DFT results

Task: estimate the hybrid DFT (HSE06) result for Mg substituting for Ge (site 1 of 2) in Ge (P43212) (1 in 48).
Answer: computed widest gap near the Fermi level 0.238 eV and computed gap between filled and empty levels 0.000 eV

Q: What does PBE0 give for S substituting for O (next to 1 Ga and 1 Ta) in Ba4GaTaO8 (Cmmm) (1 in 24)?
A: The computed widest gap near the Fermi level is 5.117 eV and the computed gap between filled and empty levels is 5.117 eV.

Task: estimate the LC-ωPBE result for Cd4STe3 (Pmn21, no. 31).
Answer: computed widest gap near the Fermi level 6.287 eV and computed gap between filled and empty levels 6.287 eV

Q: What does rVV10 give for Mg3Zn5S8 (magnesium zinc sulfide) (P3m1, no. 156)?
A: The computed widest gap near the Fermi level is 2.128 eV and the computed gap between filled and empty levels is 2.128 eV.

Task: estimate the DFT (PBEsol) result for the Cd_Ag defect in K2AgSb (potassium silver antimonide) (Cmcm, no. 63) (1 in 8).
Answer: computed widest gap near the Fermi level 0.955 eV and computed gap between filled and empty levels 0.000 eV

Q: What does hybrid DFT (HSE06) give for the Bi_Cd defect in AsCa2CdSb (Cmc21, no. 36) (1 in 6)?
A: The computed widest gap near the Fermi level is 0.601 eV and the computed gap between filled and empty levels is 0.000 eV.

Q: What does hybrid DFT (HSE06) give for the At_Ag[0] defect in AgAtCa2O6 (R3, no. 146) (40-atom cell)?
A: The computed widest gap near the Fermi level is 0.745 eV and the computed gap between filled and empty levels is 0.000 eV.

Q: What does DD-PBE0 give for Pt substituting for W in scheelite SrWO4 (I41/a) (10% Pt)?
A: The computed widest gap near the Fermi level is 3.903 eV and the computed gap between filled and empty levels is 3.903 eV.

Task: estimate the HISS result for wurtzite-stannite Cu2HgSe4Si.
Answer: computed widest gap near the Fermi level 1.466 eV and computed gap between filled and empty levels 1.466 eV

Task: estimate the hybrid DFT (HSE06) result for In3Ga3Al2N8 (indium gallium aluminum nitride) (C222, no. 21).
Answer: computed widest gap near the Fermi level 2.214 eV and computed gap between filled and empty levels 2.214 eV

Task: estimate the hybrid DFT (HSE06) result for the Bi_Cd defect in Cd2PSb3Sn2 (C2, no. 5) (8.33% Bi).
Answer: computed widest gap near the Fermi level 0.545 eV and computed gap between filled and empty levels 0.000 eV

Task: estimate the DD-RSH-CAM result for Br substituting for S (site 1 of 7) in Hf2Zr2S7Se (P3m1) (1 in 28) (remark: doubtful).
Answer: computed widest gap near the Fermi level 0.799 eV, net spin moment of the cell 0.500 μB and largest spin moment on one atom 0.078 μB